Simulation summary

Task: estimate the r²SCAN+SOC result for a neutral vacancy on the sulfur sublattice (V_S) (site 4 of 7) in Mg3 Pb5 S7 Se1 (Cm, No. 8) (48 atoms per supercell, pure elements as reference) (remark: doubtful: it includes the strain energy of another functional's geometry).
Answer: defect formation energy 3.27 eV